Calculated properties

reaction Ru(acac)3* → Ru(CH3C(O)CC(CH3)O)(acac)2* + H* on Al-terminated RuAl(100) precovered with 22.3 Ru per nm², 1.61 nm² cell, acac: acetylacetonate / rev-vdW-DF2 (remark: the search may have missed a lower arrangement of the layer) / C-H distance in the transition state (breaking bond): 1.54 Å / magnitude of the transition state's imaginary frequency (rigid slab): 1023 cm-1 / net Bader charge on the adsorbate in the transition state: -1.67 e / zero-point correction to the forward barrier: -0.22 eV
gas-phase RuCl4 + Al(C2H5)3 ligand-exchange product complex before dissociation into Ru(C2H5)Cl3 and Al(C2H5)2Cl, singlet / ωB97X-D3(BJ) / Ru-C distance (additional bond between the two reactants): 2.32 Å / Ru-C Mayer bond order (additional bond between the two reactants): 0.29 / Ru-H distance (additional bond between the two reactants): 1.85 Å / Ru-H Mayer bond order (additional bond between the two reactants): 0.26 / Cl-Al distance (additional bond between the two reactants): 2.32 Å / Cl-Al Mayer bond order (additional bond between the two reactants): 0.55
antipolar Pbca phase of ZrO$_{2}$ with Be substituted on 3.12% of the cation sites and 1.56% of the O sites vacant for charge compensation, epitaxial constraint: polar phase (001), biaxial strain +2%, orientation of lowest energy for this phase, 1 SQS, Zr$_{31}$BeO$_{63}$ / r2SCAN meta-GGA (remark: not checked against measurements) / energy relative to the polar Pca21 film: -10.8 meV per formula unit
3C-silicon carbide, P–vacancy defect pair (P$_{\mathrm{Si}}$–Vac$_{\mathrm{Si}}$), 3C polytype, charge -1, Cs symmetry, local vibrational mode: the 2nd highest of 3, mostly of atoms other than the defect's P, in a phonon gap / RPBE at r2SCAN's lattice (remark: its lab check passed, but had no case like this) / harmonic wavenumber: 719 cm-1
clean W(110) dosed with 7.1 Cl atoms per nm², one impact of a neutral 25 eV Ar atom, incident along the normal, aimed at a point 0.1 Å from the highest atom, which is Cl, on a line that passes 0.08 Å from Cl 1.9 Å above the top and 1.30 Å from W 0.1 Å below the top, slab at 0 K, depths below the host's highest atom, negative above it / r2SCAN molecular dynamics (remark: one trajectory, not a mean) / kinetic energy of the projectile (at 78.7 fs): 0.80 eV / kinetic energy of the projectile (at 104.5 fs): 1.64 eV / kinetic energy of the projectile (at 125.9 fs): 1.70 eV / kinetic energy of the projectile (at 148.3 fs): 1.69 eV / kinetic energy of the projectile (at 170.6 fs): 1.69 eV / kinetic energy of the projectile (at 192.9 fs): 1.69 eV
Ru at the Ir Σ3 (112)[1$\bar{1}$0] symmetric tilt GB (fcc), areal solute density 1/0.72 nm⁻² / RPBE (remark: only its sign in r2SCAN was checked against measurements) / Rice-Wang change in the work of separation per solute atom (negative if embrittling) (solute at its most stable site on either fracture surface): -0.06 eV
GaN(0001), with NH2 on three in four of the top Ga atoms and NH3 on the rest, recoil ejection of NH3 from the surface, kick along the outward normal to the group NH3 as a whole, which has 1 N-Ga bond to the surface and whose N lies 0.55 Å below the highest atom, 1.05 nm² cell at 0 K / PBEsol on r2SCAN geometries (remark: not checked against measurements) / frozen-atom removal energy (to take neutral NH3 far away with every atom frozen): 2.38 eV
amorphous In-Ga-Zn oxide (In:Ga:Zn = 1:3:6), O atom (bonded to 1 In, 1 Ga and 1 Zn; 2.71 Å from the defect) at an O vacancy holding two H (charge +2; as one H on metal and a hydroxyl; the missing O was bonded to 3 In and 1 Zn; nearest metals In at 2.2 Å, In at 2.4 Å, Zn at 2.5 Å, In at 3.1 Å and In at 3.2 Å) / r2SCAN meta-GGA (remark: not checked against measurements; a learned potential made the glass; without the cell's charged background, about 0.2 eV higher per unit of positive charge; with the core hole its sign may differ) / initial-state O 1s binding-energy shift (relative to its element's mean in the defect-free film): -0.06 eV / initial-state O 1s binding-energy shift (relative to the same atom without the defect): 0.32 eV
Si–O bond cleavage in Si(OH)$_{3}$-OSiH$_{3}$ (a cluster model of SiO$_{2}$) by H$_{3}$PO$_{4}$ in aqueous solution, microsolvated with 1 extra H2O, 1 mol·L⁻¹ etchant, associative (via adduct) / r2SCAN-D4/SMD//B3LYP-D4 (remark: this method missed its lab check) / Gibbs energy of the product complex relative to the separated reactants (25 °C): 23.7 kJ/mol
monoclinic hafnium dioxide, La–Cu defect pair (La$_{\mathrm{Hf}}$–Cu$_{\mathrm{i}}$), M$_{tot}$ = 0 μ_B at q = 0, M$_{tot}$ = 1 μ_B at q = -1, metastable state at q = 0 / r2SCAN meta-GGA (remark: one charge is never the lowest (negative U); the host also self-traps holes; such barriers missed their lab check, and real ones can be far lower) / classical capture barrier from the configuration-coordinate curves (hole capture at charge -1): 2.36 eV
perovskite SrZrO$_{3}$ with 1 Bi and 1 Li both substituting for Sr per 8 formula units, configuration: lowest-energy found, stress: none, space group: Pm, axes: pseudocubic (a ≤ b ≤ c) / DFT (PBEsol) (remark: not checked against measurements; includes local shifts around the defects) / mean polar displacement of Zr along a: 0.000 Å / mean polar displacement of Zr along b: 0.035 Å / mean polar displacement of Zr along c: 0.037 Å
MoCl$_{4}$(NiPr$_{2}$)⁻ + Cl dissociation channel of electron attachment to an isolated MoCl$_{5}$(NiPr$_{2}$) molecule / B2GP-PLYP-D3(BJ)//ωB97X-D3(BJ) (remark: not checked against measurements) / thermochemical threshold energy at 0 K: -2.26 eV
CoSi$_{2}$(111) without adsorbates, its outer trilayer consisting of one Co plane between two Si planes, Cl atom (bonded to Mo) of intact adsorbed MoOCl4, adsorbed at an areal density of 0.91/nm² / r2SCAN+rVV10 (remark: partly dissociated, with a bond stretched by over 18%; at best metastable, as a reacted form is lower) / bond length Cl-Mo: 2.30 Å / height above the adsorbate-free surface's top heavy atom: 4.1 Å
SrTiO3 (Pm-3m), cleavage on the (111) plane, cubic perovskite structure, a cut that shares one atomic plane's atoms between the two sides, with O outermost on one side and Sr and O on the other / PBEsol on rescaled r2SCAN geometries (remark: not checked against measurements; in r2SCAN the structure is unstable, or nearly so, even before it's strained; this cut was chosen for its relaxed work, and a flat one may break fewer bonds) / peak traction (in rigid separation, estimated at r2SCAN's peak opening): 33.8 GPa
aqueous conversion of [Ba(C6H6O7)(H2O)8] (distorted bicapped square antiprismatic, singlet, ligand bound by 1 alcohol OH and 1 carboxyl O, protonated at carboxyl O and coordinated alcohol O) to [Ba(C6H6O7)(H2O)5] (pentagonal bipyramidal, singlet, ligand bound by 2 carboxyl O, protonated at alcohol O and carboxyl O), balanced by liquid water; ligand, in any protonation state: citrate / ωB97M-V/SMD//B3LYP-D4 with no outer waters (remark: not checked against measurements) / standard Gibbs energy change at 25 °C: -19.8 kJ/mol
H interstitial in amorphous Sn-Zn-O (Sn:Zn = 1:2), 154-atom cell, configuration 2 / r2SCAN + transition-state theory (remark: a learned potential made the glass; not checked against measurements) / ratio of the proton's diffusivity to the deuteron's (at 100 °C): 2.0 / ratio of the proton's diffusivity to the deuteron's (at 200 °C): 1.9 / ratio of the proton's diffusivity to the deuteron's (at 300 °C): 1.7 / ratio of the proton's diffusivity to the deuteron's (at 400 °C): 1.5